Cd2Be2S3Te (P3m1), (11-20) surface, 7.8 Å film; PBEsol (remark: doubtful: it includes the strain energy of another functional's geometry); surface formation energy: 0.14 J/m^2
PtS (platinum(II) sulfide) (P4_2/mmc, tetragonal), (101) surface, d_slab = 15.1 Å; r²SCAN; surface formation energy: 0.92 J/m^2
indium aluminum phosphide (InAl2P3) (Imm2, orthorhombic), (010) surface, d_slab = 11.9 Å; PET-OMAD-S+D3(BJ) (machine-learned potential); surface formation energy: 1.28 J/m^2
Ag (silver), (001) surface, d_slab = 8.0 Å; PET-OMAD-S (machine-learned potential); surface formation energy: 1.15 J/m^2 [experiment: Ag (Fm-3m): mean surface energy 1.14 J/m² (crystal-vapor)]
cobalt nickel aluminum arsenide (CoNiAlAs) (Pmc2_1, orthorhombic), (010) surface, d_slab = 17.1 Å; AM05 (remark: doubtful: it includes the strain energy of another functional's geometry); surface formation energy: 2.45 J/m^2
orthorhombic magnesium germanium nitride (100), d_slab = 5.5 Å; MACE-MPA-0+D3(BJ) (machine-learned potential); surface formation energy: 1.99 J/m^2
rubidium lanthanum fluoride (RbLaF4) (R-3m, rhombohedral), (11-20) surface, d_slab = 6.2 Å; PBEsol+D3(BJ); surface formation energy: 0.68 J/m^2
B2 ruthenium aluminide (110) (Pm-3m, cubic), d_slab = 4.2 Å; r²SCAN (remark: doubtful: it includes the strain energy of another functional's geometry); surface formation energy: 2.60 J/m^2
Ag-In compound Ag2In5 (C2/m, monoclinic), (001) surface, d_slab = 21.3 Å; r²SCAN (remark: doubtful: it includes the strain energy of another functional's geometry); surface formation energy: 0.43 J/m^2
HfZrN2 (Pmmn), (100) surface, 4.7 Å film; PBEsol; surface formation energy: 2.79 J/m^2
ordered Sc0.8In0.2N (100) (C2/m, monoclinic), d_slab = 18.4 Å; PBEsol; surface formation energy: 3.31 J/m^2
CdPbSSe (11-20) (R3m, rhombohedral), d_slab = 8.1 Å; revPBE (remark: doubtful: it includes the strain energy of another functional's geometry); surface formation energy: 0.07 J/m^2